crystal; space group; theory; configurational energy (P-31m ordering taken as zero) [meV/atom]
cesium manganese iron oxide (CsMnFeO6); P312, no. 149; PET-OMat-S (machine-learned potential); 14.20